{"compound": "Ti₃InH", "space_group": "Pm3̄m, No. 221", "method": "DFT (r2SCAN)", "Drude plasma energy ħΩ_p [eV]": 2.01, "root-mean-square Fermi velocity [×10⁵ m/s]": 1.58, "product of electrical resistivity ρ and carrier mean free path λ [×10⁻¹⁶ Ω m²]": 21.6}
{"compound": "Zr₄C₂BiSb", "space_group": "P6̄m2, No. 187", "method": "DFT (r2SCAN)", "Drude plasma energy ħΩ_p [eV]": 4.88, "root-mean-square Fermi velocity [×10⁵ m/s]": 5.93, "product of electrical resistivity ρ and carrier mean free path λ [×10⁻¹⁶ Ω m²]": 13.0, "plasma frequency along the direction where it is lowest [eV]": 2.98, "maximum plasma frequency [eV]": 5.60, "figure of merit ρλ along the optimal transport axis [×10⁻¹⁶ Ω m²]": 9.84}